{"formula": "Ca2HfZrSb4", "sg": "No. 10", "case": "neutral Sb on the Hf site (Sb_Hf), 32-atom simulation cell, with respect to the elemental phases", "xc": "MS-PBEl", "remark": "doubtful: it includes the strain energy of another functional's geometry", "defect formation energy [eV]": 1.90}
{"formula": "Ru2CuZn9", "sg": "P4/mmm", "case": "neutral Ru-on-Zn antisite (site 3 of 4), 48-atom cell", "xc": "v2-sregTM", "near-Fermi-level density of states (DOS, window half-width ≈ 0.4 eV) [states/eV per atom]": 0.501}
{"formula": "CoMnS3", "sg": "P21/m", "case": "(010) surface, 8.2 Å film", "xc": "DFT-r2SCAN", "remark": "doubtful", "work function [eV]": 5.41}
{"formula": "TaCo4Al5", "sg": "No. 123", "case": "(101) surface plane, 8.3 Å thin film", "xc": "DFT (LDA)", "remark": "doubtful: it includes the strain energy of another functional's geometry", "surface energy [J m-2]": 3.07}
{"formula": "Rh2Cu5", "sg": "C2/c", "xc": "DFT (LDA)", "near-Fermi-level density of states (DOS, window half-width ≈ 0.4 eV) [states/eV per atom]": 0.968}
{"formula": "Ta3Ni4", "sg": "No. 139", "case": "(100) surface plane, 6.3 Å thin film", "xc": "DFT-PBEsol", "computed band gap [eV]": 0.00}
{"formula": "VMnCo2", "sg": "No. 225", "xc": "DFT-r2SCAN", "magnetization M [μB/atom]": 1.48}
{"formula": "TiCu4", "sg": "No. 62", "case": "(001) surface plane, 19.2 Å thin film", "xc": "DFT-r2SCAN", "work function [eV]": 4.80}
{"formula": "Hf6Sn2Ge", "case": "(10-10) film, about 13 Å thick (on the ordered crystal's own axes), with Zn for the outermost Sn", "xc": "DFT-PBEsol", "near-Fermi-level density of states (DOS, window half-width ≈ 0.2 eV) [states/eV per atom]": 1.077}
{"formula": "CsKAgSb", "sg": "No. 40", "case": "(110) surface plane, 10.2 Å thin film", "xc": "HISS", "computed min. direct gap [eV]": 1.120}
{"formula": "Hf2Ni2Zn3", "sg": "No. 12", "case": "(100) surface plane, 4.1 Å thin film", "xc": "DFT (LDA)", "computed band gap [eV]": 0.00}
{"formula": "Sc4CoPd2Zn", "sg": "No. 166", "case": "neutral Sc monovacancy (V_Sc) (next to 1 Co, 4 Pd, 6 Sc and 3 Zn), 32-atom simulation cell, with respect to the elemental phases", "xc": "r2SCAN+rVV10", "defect formation energy [eV]": 2.28}